Calculated properties

Measurements on CuN3 (I41/a) find a formation enthalpy of 67.2 kcal/mol, or 0.729 eV/atom.
Task: estimate the revPBE result for CuN3 (I41/a).
Answer: formation enthalpy 0.65 eV/atom